{"compound": "ZrMoO5", "space_group": "C2/c", "system": "(110) surface", "method": "r2SCAN meta-GGA", "E_surf [J/m²]": 0.5}
{"compound": "Sr2CaSbN", "space_group": "P4/mmm, #123", "method": "r2SCAN meta-GGA", "calculated band gap [eV]": 0.5}
{"compound": "BiCuVO6", "space_group": "P-1", "method": "r2SCAN+rVV10", "formation enthalpy [eV atom⁻¹]": -1.6}
{"compound": "TlNiInI6", "space_group": "C2/c", "method": "r2SCAN+U", "maximum on-site magnetic moment [Bohr magnetons]": 1.56, "saturation magnetization [T]": 0.00, "energy of the lowest non-ferromagnetic order relative to the ferromagnetic state [meV per magnetic atom]": -2}
{"compound": "LiCuTe", "space_group": "P4/nmm", "method": "r2SCAN+rVV10", "ρ [g/cm^3]": 5.81, "signed distance to the hull of all other phases (positive above) [meV atom⁻¹]": 36, "cohesive energy (E_coh) [eV atom⁻¹]": 3.33}
{"compound": "Mg3VN2Se2", "space_group": "P21/m, #11", "method": "r2SCAN+rVV10", "maximum on-site magnetic moment [Bohr magnetons]": 0.67, "saturation magnetization [T]": 0.00, "abs((N_↑ − N_↓)/(N_↑ + N_↓)) at EF [%]": 0.00, "energy of the lowest non-ferromagnetic order relative to the ferromagnetic state [meV per magnetic atom]": -21}
{"compound": "Ni2MoSe5", "space_group": "P3m1, #156", "method": "r2SCAN+rVV10", "atomic volume [Å3/atom]": 19}
{"compound": "Fe2Ni2PdAs4", "space_group": "P4/mmm, #123", "method": "r2SCAN+rVV10", "ρ [g/cm^3]": 7.90, "signed distance to the hull of all other phases (positive above) [meV atom⁻¹]": 206, "cohesive energy (E_coh) [eV atom⁻¹]": 4.10, "DOS at the Fermi level [per eV per atom]": 0.51}
{"compound": "Be2B2O5", "space_group": "P21", "method": "r2SCAN meta-GGA", "formation enthalpy [eV atom⁻¹]": -2.7}
{"compound": "CaHfO", "space_group": "Cmcm", "method": "r2SCAN meta-GGA", "formation enthalpy [eV atom⁻¹]": -2.1}
{"compound": "Ba2AgC", "space_group": "C2/m, #12", "method": "r2SCAN meta-GGA", "remark": "the magnetic order is undecided", "net magnetic moment μ [μ_B/atom]": 0.1}
{"compound": "Hf2N2S", "space_group": "P-3m1, #164", "method": "HSE06 hybrid DFT", "calculated band gap [eV]": 1.8}
{"compound": "NiPd", "space_group": "P4/nmm", "method": "PBEsol+DMFT at 600 K with a fixed double counting", "share of the density of states projected onto magnetic ions at the poorer gap edge in dynamical mean-field theory (0 if there is no gap or a wide band sets it) [%]": 0.00}
{"compound": "InC2", "space_group": "P-3", "method": "r2SCAN+rVV10", "ρ [g/cm^3]": 5.03, "signed distance to the hull of all other phases (positive above) [meV atom⁻¹]": 37, "cohesive energy (E_coh) [eV atom⁻¹]": 5.98, "DOS at the Fermi level [per eV per atom]": 0.18}
{"compound": "Fe3In2GaO9", "space_group": "P63/mcm, #193", "method": "r2SCAN+U", "modulus of rigidity [GPa]": 76, "Young's modulus E [GPa]": 201}
{"compound": "CuAu-type NiPt", "method": "r2SCAN meta-GGA", "atomic volume [Å3/atom]": 13}